With N12, we obtain for Hf<sub>3</sub>Pd<sub>3</sub>Bi<sub>2</sub>Sb in P-6 a heat of formation of -0.4 eV per atom.